Calculated properties

LAK gives InAu2Lu2 (P4/mbm, tetragonal) (remark: not checked against measurements; the lattice has imaginary phonons at 295 K in one or more functionals) a product ρλ of resistivity and mean free path (constant mean free path, along a) of 27.6 ×10⁻¹⁶ Ω m², a product ρλ of resistivity and mean free path (constant mean free path, along c) of 8.89 ×10⁻¹⁶ Ω m² and a product ρλ of resistivity and mean free path (constant mean free path, averaged over directions) of 16.2 ×10⁻¹⁶ Ω m².
RPBE predicts that GaPtZr (P-62m, hexagonal) (remark: not checked against measurements; the lattice has imaginary phonons at 295 K in one or more functionals) has a product ρλ of resistivity and mean free path (constant mean free path, along a) of 370 ×10⁻¹⁶ Ω m², a product ρλ of resistivity and mean free path (constant mean free path, along c) of 10.0 ×10⁻¹⁶ Ω m² and a product ρλ of resistivity and mean free path (constant mean free path, averaged over directions) of 28.5 ×10⁻¹⁶ Ω m².
LAK gives Pd2Lu7Te2 (Imm2, orthorhombic) (crystal structure from r2SCAN, cell edges a, c, b in order of increasing length) a product ρλ of resistivity and mean free path (constant mean free path, along a) of 11.9 ×10⁻¹⁶ Ω m², a product ρλ of resistivity and mean free path (constant mean free path, along b) of 144 ×10⁻¹⁶ Ω m², a product ρλ of resistivity and mean free path (constant mean free path, along c) of 76.6 ×10⁻¹⁶ Ω m² and a product ρλ of resistivity and mean free path (constant mean free path, from the conductivity's mean over directions) of 28.9 ×10⁻¹⁶ Ω m².
RPBE predicts that Sn4Ni3 (C2/m, monoclinic) (remark: not checked against measurements) has a product ρλ of resistivity and mean free path (constant mean free path, xx, along a) of 19.8 ×10⁻¹⁶ Ω m², a product ρλ of resistivity and mean free path (constant mean free path, yy, along b) of 10.7 ×10⁻¹⁶ Ω m², a product ρλ of resistivity and mean free path (constant mean free path, zz) of 18.4 ×10⁻¹⁶ Ω m², a product ρλ of resistivity and mean free path (constant mean free path, xz) of 5.38 ×10⁻¹⁶ Ω m² and a product ρλ of resistivity and mean free path (constant mean free path, averaged over directions) of 14.5 ×10⁻¹⁶ Ω m².